First-principles data

compound, system, method, remark, initial-state Ga 1s binding-energy shift (relative to its element's mean in the defect-free film) [eV], initial-state Ga 1s binding-energy shift (relative to the same atom without the defect) [eV]
amorphous InGaZnO4 quenched at 3 K/ps, "Ga atom (bonded to 4 O; 2.83 Å from the defect) at interstitial H (charge -1; as H on metal; nearest metals In at 1.8 Å, Ga at 2.1 Å, Ga at 2.6 Å, Ga at 2.8 Å and Ga at 2.8 Å)", r²SCAN, "not checked against measurements; a learned potential made the glass; usually not the lowest form at this charge; includes a lasting rearrangement of the glass; without the cell's charged background, about 0.2 eV higher per unit of positive charge; with the core hole its sign may differ", -0.28, 0.00